{"formula": "Al2CaGe2", "sg": "P-3m1", "xc": "r2SCAN", "reflectance (450 nm) [%]": 52, "reflectance (550 nm) [%]": 47, "reflectance (633 nm) [%]": 44, "reflectance (650 nm) [%]": 44}
{"formula": "Al5Ni2Ti4", "sg": "P2/m", "xc": "r2SCAN", "reflectance (450 nm) [%]": 53, "reflectance (550 nm) [%]": 56, "reflectance (633 nm) [%]": 58, "reflectance (650 nm) [%]": 58}
{"formula": "SmZnSn", "sg": "P63/mmc", "xc": "r2SCAN", "reflectance (450 nm) [%]": 50, "reflectance (550 nm) [%]": 48, "reflectance (633 nm) [%]": 56, "reflectance (650 nm) [%]": 57}
{"formula": "In3RhLa2", "sg": "Pmm2", "xc": "r2SCAN", "reflectance (450 nm) [%]": 45, "reflectance (550 nm) [%]": 51, "reflectance (633 nm) [%]": 50, "reflectance (650 nm) [%]": 51}
{"formula": "IrRhMoNb", "sg": "Pmmm", "xc": "r2SCAN", "reflectance (450 nm) [%]": 62, "reflectance (550 nm) [%]": 61, "reflectance (633 nm) [%]": 59, "reflectance (650 nm) [%]": 59}
{"formula": "ordered CaSn0.5Ge0.5", "sg": "Amm2", "xc": "r2SCAN", "reflectance (450 nm) [%]": 44, "reflectance (550 nm) [%]": 47, "reflectance (633 nm) [%]": 41, "reflectance (650 nm) [%]": 39}
{"formula": "Au3Rh2Ti3", "sg": "P-62m", "xc": "r2SCAN", "reflectance (450 nm) [%]": 52, "reflectance (550 nm) [%]": 53, "reflectance (633 nm) [%]": 52, "reflectance (650 nm) [%]": 53}
{"formula": "Ti2Ge3", "sg": "Cmce", "xc": "r2SCAN", "reflectance (450 nm) [%]": 52, "reflectance (550 nm) [%]": 53, "reflectance (633 nm) [%]": 56, "reflectance (650 nm) [%]": 57}
{"formula": "Mg7Ag3", "sg": "C2/m", "xc": "r2SCAN", "reflectance (450 nm) [%]": 82, "reflectance (550 nm) [%]": 81, "reflectance (633 nm) [%]": 82, "reflectance (650 nm) [%]": 82}
{"formula": "GaTiZr2", "sg": "P4/mmm", "xc": "r2SCAN", "reflectance (450 nm) [%]": 50, "reflectance (550 nm) [%]": 55, "reflectance (633 nm) [%]": 59, "reflectance (650 nm) [%]": 58}
{"formula": "NbAs2", "sg": "C2/m", "xc": "r2SCAN", "reflectance (450 nm) [%]": 50, "reflectance (550 nm) [%]": 49, "reflectance (633 nm) [%]": 49, "reflectance (650 nm) [%]": 48}
{"formula": "InGa5", "sg": "Cmmm", "xc": "r2SCAN", "reflectance (450 nm) [%]": 92, "reflectance (550 nm) [%]": 92, "reflectance (633 nm) [%]": 91, "reflectance (650 nm) [%]": 91}
{"formula": "La2Cu15Ag2", "sg": "R-3m", "xc": "r2SCAN", "reflectance (450 nm) [%]": 53, "reflectance (550 nm) [%]": 58, "reflectance (633 nm) [%]": 66, "reflectance (650 nm) [%]": 69}
{"formula": "AlPdAu2", "sg": "Fmmm", "xc": "r2SCAN", "reflectance (450 nm) [%]": 53, "reflectance (550 nm) [%]": 56, "reflectance (633 nm) [%]": 64, "reflectance (650 nm) [%]": 65}
{"formula": "Zr2NiSe4", "sg": "Cm", "xc": "r2SCAN", "reflectance (450 nm) [%]": 35, "reflectance (550 nm) [%]": 36, "reflectance (633 nm) [%]": 36, "reflectance (650 nm) [%]": 36}
{"formula": "Zr6GeAs3P2", "sg": "C2/m", "xc": "r2SCAN", "reflectance (450 nm) [%]": 47, "reflectance (550 nm) [%]": 44, "reflectance (633 nm) [%]": 45, "reflectance (650 nm) [%]": 46}
{"formula": "Bi2MgCa", "sg": "P4/nmm", "xc": "r2SCAN+rVV10", "reflectance (450 nm) [%]": 48, "reflectance (550 nm) [%]": 39, "reflectance (633 nm) [%]": 31, "reflectance (650 nm) [%]": 30}
{"formula": "Ni2Rh2AsP", "sg": "P4mm", "xc": "r2SCAN", "reflectance (450 nm) [%]": 48, "reflectance (550 nm) [%]": 52, "reflectance (633 nm) [%]": 54, "reflectance (650 nm) [%]": 53}
{"formula": "Ga2CoMn", "sg": "I4/mmm", "xc": "r2SCAN", "reflectance (450 nm) [%]": 52, "reflectance (550 nm) [%]": 55, "reflectance (633 nm) [%]": 54, "reflectance (650 nm) [%]": 55}
{"formula": "Sr2Au4GeSi3", "sg": "P-4m2", "xc": "r2SCAN", "reflectance (450 nm) [%]": 44, "reflectance (550 nm) [%]": 51, "reflectance (633 nm) [%]": 58, "reflectance (650 nm) [%]": 60}
{"formula": "AlPd9La2", "sg": "Cmmm", "xc": "r2SCAN", "reflectance (450 nm) [%]": 55, "reflectance (550 nm) [%]": 58, "reflectance (633 nm) [%]": 61, "reflectance (650 nm) [%]": 61}
{"formula": "Rh2NiMo", "sg": "Pmmn", "xc": "r2SCAN", "reflectance (450 nm) [%]": 69, "reflectance (550 nm) [%]": 66, "reflectance (633 nm) [%]": 65, "reflectance (650 nm) [%]": 65}
{"formula": "Hg4TeSeS2", "sg": "I-42m", "xc": "r2SCAN+rVV10", "reflectance (450 nm) [%]": 30, "reflectance (550 nm) [%]": 32, "reflectance (633 nm) [%]": 32, "reflectance (650 nm) [%]": 31}
{"formula": "Sb4Te2S", "sg": "R-3m", "xc": "r2SCAN+rVV10", "reflectance (450 nm) [%]": 65, "reflectance (550 nm) [%]": 63, "reflectance (633 nm) [%]": 59, "reflectance (650 nm) [%]": 59}
{"formula": "Pd6MgY", "sg": "P4/mmm", "xc": "r2SCAN", "reflectance (450 nm) [%]": 58, "reflectance (550 nm) [%]": 52, "reflectance (633 nm) [%]": 45, "reflectance (650 nm) [%]": 46}
{"formula": "Ag10YSr", "sg": "Pmmm", "xc": "r2SCAN", "reflectance (450 nm) [%]": 60, "reflectance (550 nm) [%]": 76, "reflectance (633 nm) [%]": 80, "reflectance (650 nm) [%]": 80}
{"formula": "Mg2Ni4Ga3", "sg": "Cmce", "xc": "r2SCAN", "reflectance (450 nm) [%]": 49, "reflectance (550 nm) [%]": 56, "reflectance (633 nm) [%]": 62, "reflectance (650 nm) [%]": 63}
{"formula": "HfAg2", "sg": "I4/mmm", "xc": "r2SCAN", "reflectance (450 nm) [%]": 51, "reflectance (550 nm) [%]": 53, "reflectance (633 nm) [%]": 53, "reflectance (650 nm) [%]": 53}
{"formula": "GaZn2Cu6", "sg": "C2/m", "xc": "r2SCAN", "reflectance (450 nm) [%]": 58, "reflectance (550 nm) [%]": 62, "reflectance (633 nm) [%]": 80, "reflectance (650 nm) [%]": 82}
{"formula": "Sr2Pd4ZnAs3", "sg": "P-4m2", "xc": "r2SCAN", "reflectance (450 nm) [%]": 36, "reflectance (550 nm) [%]": 53, "reflectance (633 nm) [%]": 58, "reflectance (650 nm) [%]": 57}
{"formula": "AlAgV", "sg": "P4/nmm", "xc": "r2SCAN", "reflectance (450 nm) [%]": 52, "reflectance (550 nm) [%]": 51, "reflectance (633 nm) [%]": 53, "reflectance (650 nm) [%]": 52}
{"formula": "Th6Mn23-type Fe23Yb6", "xc": "r2SCAN", "reflectance (450 nm) [%]": 53, "reflectance (550 nm) [%]": 52, "reflectance (633 nm) [%]": 54, "reflectance (650 nm) [%]": 54}